First-principles data

| compound | space group | theory | result |
|---|---|---|---|
| AlYGe | Cmcm, No. 63 | DFT-r2SCAN | shear modulus of elasticity 62 GPa; Young's modulus E 150 GPa |
| CaPtTeO6 | P312 | r²SCAN+rVV10 | volume per atom 12.9 Å³ per atom |